Calculated properties

Formula, System, Method, Remark, Core-level Cl 2p3/2 binding-energy shift (relative to Cl bonded to Al in gaseous aluminium monochloride) [eV], Initial-state part of the Cl 2p3/2 shift (relative to Cl bonded to Al in gaseous aluminium monochloride) [eV], Final-state (screening) part of the Cl 2p3/2 shift (relative to Cl bonded to Al in gaseous aluminium monochloride) [eV]
hydroxyl-covered (0001) face of alpha-Al2O3 bearing 15.3 bridged OH groups per square nanometre, "Cl atom (bonded to Al; accepting 2 H bonds from O) of intact adsorbed AlCl, coverage = 0.73/nm2", r²SCAN ΔSCF on r²SCAN+rVV10 geometries, "not checked against measurements; partly dissociated, with a bond stretched by over 18%", -3.86, -2.53, -1.33